First-principles data

[DFT (PBE)] W2NiP3 (C2/m): lattice constant a = 12.66 Å, b = 3.258 Å, lattice constant c = 8.527 Å, lattice parameter β (conventional cell) = 105.0 degrees
[DFT (PBE)] AgScSe2 (P4/mmm): lattice constant a = 3.952 Å, lattice constant c = 5.506 Å, ρ_calc = 6.000 g/cm^3, average distance from each atom to its closest neighbor = 2.753 Å, closest interatomic contact involving silver = 2.753 Å [experimental value: AgScSe2 (orthorhombic, AgErSe2 type, P212121): density = 5.33 g/cm³ (X-ray density)]
[DFT (PBEsol)] Zr4PtZn (C2/m), uniaxial strain ε = +2% along [100]: lattice constant a = 11.54 Å, b = 3.282 Å, lattice constant c = 6.480 Å, ρ_calc = 8.808 g/cm^3, average distance from each atom to its closest neighbor = 2.875 Å, shortest center-to-vertex distance in the Zr coordination polyhedron = 2.864 Å
[DFT (PBE)] Ti2InCN2 (Cm), uniaxial strain ε = +2% along [100]: lattice constant a = 14.06 Å, b = 3.116 Å, lattice constant c = 6.305 Å, ρ_calc = 6.201 g/cm^3, average distance from each atom to its closest neighbor = 2.149 Å, shortest center-to-vertex distance in the C coordination polyhedron = 2.063 Å
[PBE+D3(BJ)] WSSe (P-6m2), ε_biax = +3% in the (0001) plane: lattice constant a = 3.309 Å, lattice constant c = 24.67 Å, ρ_calc = 8.373 g/cm^3, average distance from each atom to its closest neighbor = 2.482 Å, shortest center-to-vertex distance in the W coordination polyhedron = 2.434 Å, longest W bond length in the first coordination shell = 2.547 Å
[DFT (PBEsol)] Na3Bi2 (C2/c), uniaxial strain ε = +2.4% along [100]: lattice constant a = 8.695 Å, b = 8.780 Å, lattice constant c = 8.096 Å, ρ_calc = 5.366 g/cm^3, average distance from each atom to its closest neighbor = 3.188 Å, shortest center-to-vertex distance in the Na coordination polyhedron = 3.231 Å
[DFT (PBE)] InAlN2 (I41/amd), at 9 GPa: lattice constant a = 4.399 Å, lattice constant c = 8.624 Å, ρ_calc = 6.757 g/cm^3, average distance from each atom to its closest neighbor = 2.035 Å, mean distance between the indium site and the 6 closest atoms = 2.250 Å
[DFT (PBEsol)] Ti5NbN6 (C2/m), ε_biax = +1.5% in the (001) plane: lattice constant a = 10.09 Å, b = 3.040 Å, lattice constant c = 8.452 Å, ρ_calc = 5.936 g/cm^3, average distance from each atom to its closest neighbor = 2.100 Å, shortest center-to-vertex distance in the Nb coordination polyhedron = 2.157 Å
[DFT (PBE)] Cu2LiScF6 (Fm-3m), pressure: 6 GPa: lattice constant a = 7.703 Å, ρ_calc = 4.257 g/cm^3, average distance from each atom to its closest neighbor = 2.054 Å, mean distance between the copper site and the 12 closest atoms = 2.724 Å
[DFT (PBEsol)] Lu2RhCoC2 (Pmmm), ε_biax = +1.5% in the (100) plane: lattice constant a = 3.536 Å, b = 3.828 Å, lattice constant c = 6.532 Å, ρ_calc = 10.06 g/cm^3, average distance from each atom to its closest neighbor = 2.038 Å, shortest center-to-vertex distance in the Lu coordination polyhedron = 2.431 Å
[DFT (PBEsol)] Ru2PtAgAl (I4mm), uniaxial strain ε = +4.5% along [110]: lattice constant a = 2.944 Å, lattice constant c = 16.75 Å, ρ_calc = 12.18 g/cm^3, average distance from each atom to its closest neighbor = 2.588 Å, shortest center-to-vertex distance in the Pt coordination polyhedron = 2.678 Å, longest Pt bond length in the first coordination shell = 2.944 Å
[rev-vdW-DF2] CrPI (P-6m2): lattice constant a = 3.663 Å, lattice constant c = 12.45 Å, ρ_calc = 4.820 g/cm^3, average distance from each atom to its closest neighbor = 2.530 Å